diamond cubic Si [Fd-3m], Sb on Si's site next to a vacancy of Si, in its lowest form at each charge by HSE06 (remark: the spin is unsure; it may have changed its form) => (+1/0) transition level above the valence band maximum under -2% biaxial (001) in-plane strain, for the lowest-energy orientation 0.231 eV
zinc-blende GaAs [F-43m], Mg on Ga's site next to interstitial H, in its lowest form at each charge by HSE06 (remark: the pair may not be bound; it may have changed its form) => (0/-2) transition level above the valence band maximum under -2% biaxial (001) in-plane strain, for the lowest-energy orientation 1.209 eV